Computed values

Q: What does DD-PBE0 on r2SCAN geometries give for cobalt interstitial in amorphous Si₄O₅N₂ (charge +1, Fermi level at mid-gap, mean over cells' lowest sites) (remark: not checked against measurements; a learned potential made the glass)?
A: The E_sol (ref. free Co atom) is -1.92 eV.

Task: estimate the result of a mean-field microkinetic model on optB88-vdW//rev-vdW-DF2 (worse than guessing on published processes) for thermal ALD of RuAl on Al/Ru-terminated RuAl(110) from Ru3(CO)12, then Al(C2H5)3 (doses: 10 Pa for 2 s then 100 Pa for 10 s, with 5 s purges) (remark: this model missed its lab check; growth from the precursor alone may be false; the model has no sink for the precursor's carbon, so any that stays limits growth; unlimited, CVD-like growth from an endless supply of gas, with solid C favoured).
Answer: net Al gain per ALD cycle at a substrate temperature of 100 °C 0.18 atoms/nm², net Ru gain per ALD cycle at a substrate temperature of 100 °C 0.18 atoms/nm², net Al gain per ALD cycle at a substrate temperature of 300 °C 18000 atoms/nm² and net Ru gain per ALD cycle at a substrate temperature of 300 °C 13000 atoms/nm²

Task: estimate the B3LYP-D4/C-PCM with no outer waters result for aqueous [Bi(C2H5O7P2)(H2O)4] (roughly pentagonal bipyramidal, singlet, ligand bound by 1 alcohol O and 2 phosphoryl O, protonated at phosphoryl O ×2; ligand, in any protonation state: 1-hydroxyethane-1,1-diphosphonate).
Answer: internuclear distance between the most positively charged H and the O bonded to it 0.973 Å, zero-point vibrational energy 502.6 kJ mol⁻¹ and CN_Bi 7

Q: What does RPBE on r2SCAN geometries give for one impact of a neutral 25 eV Ar atom on initially bare monoclinic HfO2(-111), after adding 10.7 HF per nm² (incident along the normal, aimed at a point 0.1 Å from the highest Hf atom, on a line that passes 1.08 Å from F 1.5 Å above the top and 1.79 Å from F 0.9 Å above the top, slab at 0 K, at the moment of the greatest force on the projectile) (remark: not checked against measurements; one trajectory, not a mean)?
A: The potential energy V (zero for the slab at rest with the projectile far away) is 12.15 eV.